Computed values

crystal & symmetry & functional & cell volume per atom [Å3/atom] \\
\hline
MnRhCl$_6$ & C2 & r2SCAN+rVV10 & 22 \\
Zr$_2$MoGe$_6$ & C222 & PET-OMAD-S (machine-learned potential) & 17 \\